When Ag1 B6 Ba7 O18 (space group P$\bar{1}$) is calculated with r2SCAN, the number of electrons in occupied 4d states per Ag atom is 9.2, the barycentre of the filled part of the Ag 4d band referenced to the valence band edge E$_v$ is -4.08 eV, the number of electrons in occupied 5p states per Ba atom is 5.9, the barycentre of the filled part of the Ba 5p band referenced to the valence band edge E$_v$ is -10.61 eV, the number of electrons in occupied 2p states per B atom is 1.1 and the barycentre of the filled part of the B 2p band referenced to the valence band edge E$_v$ is -4.00 eV.

When K3 S6 Tm1 Y2 (space group C2/m) is calculated with r²SCAN+rVV10 shifted to the HSE06 gap, the refractive index n for 589 nm light polarised normal to (001) is 2.16, the refractive index along the b axis at 589 nm is 2.28 and the refractive index n along [100] at λ = 589 nm is 2.28.

We ran r2SCAN on Li2CuO2 (space group C2/m) and found that its bulk modulus divided by modulus of rigidity is 1.83, its longitudinal elastic wave velocity (v$_l$) is 6.55 km s⁻¹, its transverse acoustic velocity is 3.68 km s⁻¹, its average speed of sound is 4.10 km s⁻¹, its Debye temperature T$_D$ is 584 K and its minimal lattice thermal conductivity (k$_{min}$) is 1.8 W m⁻¹ K⁻¹.

We ran HSE06 on DyMnO3 (space group P63cm) (remark: 4f levels left out) and found that its theoretical minimum direct band gap is 2.60 eV.

When Au2 In1 Lu1 (space group Fm$\bar{3}$m) is calculated with r2SCAN, the DOS at E$_F$ is 0.39 per eV per atom.

When Al4 Au6 La1 (space group P$\bar{6}$m2) is calculated with r2SCAN, the cell volume per atom is 18 Å³ per atom.

We ran r2SCAN on O4 Pd2 Sr1 (space group I4$_1$/a) and found that its d ln M/d ln V is 0.20 and its bulk modulus B is 103 GPa.

We ran r2SCAN on Au1 Pd3 Sr2 (space group R$\bar{3}$m) and found that its abs(C$_Q$) for Pd is 189 MHz and its highest zero-field quadrupole resonance frequency of the Pd nuclei is 56.5 MHz.

When Cr1 O6 Sc1 Te1 (space group P$\bar{3}$1c) is calculated with r²SCAN+U, the number of electrons in occupied 3d states per Sc atom is 1.1, the barycentre of the filled part of the Sc 3d band referenced to the valence band edge E$_v$ is -3.82 eV, the number of electrons in occupied 3d states per Cr atom is 4.1, the barycentre of the filled part of the Cr 3d band referenced to the valence band edge E$_v$ is -2.08 eV, the number of electrons in occupied 5s states per Te atom is 0.7 and the barycentre of the filled part of the Te 5s band referenced to the valence band edge E$_v$ is -10.12 eV.

When Hf1 Li1 S4 Sn1 (space group Imma) is calculated with r2SCAN, the reflectance at 450 nm is 22 %, the reflectance at 550 nm is 28 %, the reflectance at 633 nm is 28 % and the reflectance at 650 nm is 27 %.

We ran r²SCAN+U+rVV10 on Ag1 Cr1 Cs2 I6 (space group Fm$\bar{3}$m) and found that its number of electrons in occupied 5p states per I atom is 5.5 and its barycentre of the filled part of the I 5p band referenced to the valence band edge E$_v$ is -1.57 eV.

When TiCoRuGe (space group F-43m) is calculated with r2SCAN, the DOS at E$_F$ is 0.34 per eV per atom.

When Mn4 Sb3 (space group C2/m) is calculated with r2SCAN, the cell volume per atom is 21 Å³ per atom.

When Ba2 Cs1 F11 Ti2 (space group I$\bar{4}$m2) is calculated with r²SCAN+U, the valence band edge splitting ΔE$_v$ between spin channels is 4.61 eV and the energy of the other spin channel's band edge above the conduction band minimum is 0.65 eV.

When C$_{13}$H$_{11}$NSSe (space group P$\bar{1}$) is calculated with r²SCAN+rVV10, the conduction-band effective mass is 8.60 m₀.

We ran r²SCAN+rVV10 on Ga1 Sb3 Sn1 Zn1 (space group Imm2) and found that its bulk modulus divided by modulus of rigidity is 1.82, its longitudinal elastic wave velocity (v$_l$) is 3.97 km s⁻¹, its transverse acoustic velocity is 2.24 km s⁻¹, its average speed of sound is 2.49 km s⁻¹, its Debye temperature T$_D$ is 237 K and its minimal lattice thermal conductivity (k$_{min}$) is 0.48 W m⁻¹ K⁻¹.

We ran r²SCAN shifted to the HSE06 gap on Y2Zr2O7 (space group C2/m) and found that its refractive index n for 589 nm light polarised normal to (001) is 1.85, its refractive index along the b axis at 589 nm is 1.87 and its refractive index n along [100] at λ = 589 nm is 1.89.

When YNi4Au8 (space group I4/mmm) is calculated with r2SCAN, the minimum nickel–gold bond distance d$_{min}$ is 2.61 Å and the minimum yttrium–gold bond distance d$_{min}$ is 2.97 Å.

When Hg1 Mn1 O6 Te1 (space group P312) is calculated with r²SCAN+U, the minimum manganese–oxygen bond distance d$_{min}$ is 1.91 Å, the minimum tellurium–oxygen bond distance d$_{min}$ is 1.93 Å and the minimum mercury–oxygen bond distance d$_{min}$ is 2.37 Å.

We ran r2SCAN on Ba1 Pt5 (space group P6/mmm) and found that its real part of the dielectric function at 633 nm is -5.9 and its ε″(633 nm) is 23.

We ran HSE06 on Hg1 Np1 O6 Sr2 (space group C2/m) and found that its theoretical minimum direct band gap is 2.75 eV.

When Na5Ni2(CO3)2(PO4)2 (space group Pm) is calculated with r²SCAN+U, the valence-band separation E$_{v1}$ − E$_{v2}$ within the VBM spin channel is 0.13 eV.

We ran r2SCAN on Ca6 S8 Sc1 (space group Fm$\bar{3}$m) and found that its intraband plasma frequency is 1.43 eV, its RMS Fermi velocity is 1.89 ×10⁵ m/s and its ρ·λ is 47.8 ×10⁻¹⁶ Ω m².

We ran r²SCAN+rVV10 on Cl4 F2 Np1 Tl2 (space group C2/m) and found that its magnetization M is 0.3 Bohr magnetons per atom.